We ran ωB97X-D3(BJ) on the gas-phase reaction NH3 + SiH(OSiH3)3 → H2 + Si(NH2)(OSiH3)3 (second reactant: a molecular model of a hydride; surface modeled: silica) and found that its first reactant's reacting H–N bond length is 1.01 Å, its MBO of the reacting H–N bond in reactant 1 is 1.00, its internuclear distance of the reacting Si–H bond in the second reactant is 1.47 Å, its Si–H Mayer bond order in the second reactant (reacting bond) is 0.97 and its q(Si) (Hirshfeld, reacting atom of reactant 2) is 0.56 e.

When the reactant complex of the gas-phase reaction Si(CH3)3(NHSi(CH3)3) + SiF(OH)(OSiH3)2 → Si(CH3)3(OSiF(OSiH3)2) + Si(CH3)3(NH2) (singlet; second reactant: a molecular model of a silanol beside a fluoride; surface modeled: silica) is calculated with ωB97X-D3(BJ), the H-N bond distance (bond that forms during the reaction) is 1.79 Å and the Mayer bond order of the H–N bond formed in the reaction is 0.14.

When the product complex of the gas-phase reaction Hf(N(CH3)2)3Cp + C6H5OH → Hf(OC6H5)(N(CH3)2)2Cp + HN(CH3)2 (singlet; second reactant: a molecular model of a phenolic hydroxyl; surface modeled: an oxidised carbon mask, or a resist) is calculated with ωB97X-D3(BJ), the H-N bond distance (bond that forms during the reaction) is 1.02 Å and the Mayer bond order of the H–N bond formed in the reaction is 0.93.

We ran ωB97X-D3(BJ) on the gas-phase reaction C6H5NH2 + SiH(NH2)3 → H2 + Si(NH2)3(NHC6H5) (second reactant: a molecular model of a hydride on nitride; surface modeled: silicon nitride) and found that its first reactant's reacting H–N bond length is 1.01 Å, its MBO of the reacting H–N bond in reactant 1 is 0.98, its internuclear distance of the reacting Si–H bond in the second reactant is 1.49 Å, its Si–H Mayer bond order in the second reactant (reacting bond) is 0.95 and its charge on the silicon centre in the second reactant by Hirshfeld partitioning is 0.42 e.

When MoO2Br2 + NH3 → Mo(NH2O)(OH)Br2 (addition, gas phase) is calculated with ωB97X-D3(BJ), the H···N distance for the cleaved bond in the product is 3.88 Å, the Mayer bond order (MBO) of the cleaved H–N bond in the product is 0.00, the d(H–O) of the new bond in the product is 0.97 Å, the H-O Mayer BO (bond formed, product) is 0.93, the d(N–O) of the new bond in the product is 1.41 Å and the N-O Mayer BO (bond formed, product) is 0.95.